With r2SCAN+rVV10, we obtain for the etch step (*Ge)(*GeH)2GeH + Cl2(g) → (*Ge)(*GeH)GeHCl + *GeHCl (Cl2 breaking the Ge-Ge chain bond) on Ge(110) with a single hydrogen atom chemisorbed on each first-layer germanium atom (1.36 nm² surface cell) a ΔE_ZPE for forming the product from the separated reactants of 0.06 eV.